First-principles data

UZnRbTe$_3$ (P2$_1$/m) was studied in r2SCAN+rVV10, where its normalized first moment of the occupied U 5f projected density of states about the VBM equals -0.63 eV, its per-atom electron population of the occupied Te(5s) states equals 1.8, its normalized first moment of the occupied Te 5s projected density of states about the VBM equals -11.75 eV, its per-atom electron population of the occupied Te(5p) states equals 4.7 and its normalized first moment of the occupied Te 5p projected density of states about the VBM equals -3.17 eV.